{"compound": "Na₄H₄Cl₅F₃", "space_group": "No. 8", "method": "PET-MAD-S 1.6+D3(BJ) (machine-learned potential)", "formation enthalpy [eV atom⁻¹]": -1.8}
{"compound": "PbLi₂GeCl₆", "space_group": "No. 146", "method": "PET-OMAD-S (machine-learned potential)", "formation enthalpy [eV atom⁻¹]": -1.3}
{"compound": "(11-20) InBSb₂ surface", "space_group": "No. 156", "system": "4.0 Å film", "method": "r2SCAN+D3(BJ)", "calculated lowest direct bandgap [eV]": 0.968}
{"compound": "(101) PtCoZr₄ surface", "space_group": "No. 124", "system": "6.2 Å film", "method": "HSE", "WF [eV]": 3.6}
{"compound": "(11-20) CaRbCO₃F surface", "space_group": "No. 187", "system": "5.1 Å film", "method": "r²SCAN", "EA [eV]": 1.1}
{"compound": "Cu₃CsO₂", "space_group": "No. 164", "method": "HSE", "calculated width of the largest electronic gap close to E_F [eV]": 2.886, "calculated electronic gap between occupied and empty levels [eV]": 2.886}
{"compound": "Cd3Zn2Te3Se2", "space_group": "Cm", "method": "GAM", "formation enthalpy [eV atom⁻¹]": -0.4}
{"compound": "LuF₃", "space_group": "No. 221", "method": "r2SCAN0", "calculated width of the largest electronic gap close to E_F [eV]": 10.12, "calculated electronic gap between occupied and empty levels [eV]": 10.12}